triclinic C10H14O3Se (space group P-1) by r²SCAN+rVV10 => enthalpy of formation -0.26 eV per atom
tetragonal K2CoWO2(PO4)2 (space group P41212) by r²SCAN+U => magnetization M 0.00 μB/atom